1. Ge$_{2}$SiN$_{4}$ (#6): r2SCAN electron band mass 0.33 m_e